First-principles data

(101)-oriented alpha-cristobalite SiO$_2$ with 4.9 Q3 Si-OH surface sites per nm², band of the Si-O stretch of OH bonded to Si (mixed with the motion of the slab's own bonds; bend of OH bonded to Si; 7 modes per cell) at the reacting site after the step Sn-O-H* + HfCl4 → Sn-O-HfCl3* + HCl (earlier: SnCl4 binds at O-H and loses Cl as HCl, then H2O replaces the grafted group's Cl with OH, releasing HCl (three times)), 1.6 nm² cell by rev-vdW-DF2 (remark: such values missed their lab check in r2SCAN+rVV10; the product may have lower forms) → harmonic wavenumber (intensity-weighted mean) 932 cm-1